Compound & System & Method & Calculated bandgap energy [eV] \\
\hline
MoWS₄ & 2D form, biaxial strain ε∥ = +4% & DFT-LDA & 1.07 \\